DFT results

Compound & Symmetry & Functional & Length of lattice vector a [Å] & Unit-cell parameter c [Å] & Density [g/cm3] & Mean nearest-neighbour distance [Å] & Distance from niobium to the closest atom in its first coordination shell [Å] & Maximum first-shell Nb–neighbour separation r_max [Å] \\
\hline
rhombohedral Li2NbO6Ta & No. 146 & DFT-PBEsol & 5.138 & 13.79 & 6.062 & 1.932 & 1.898 & 2.085 \\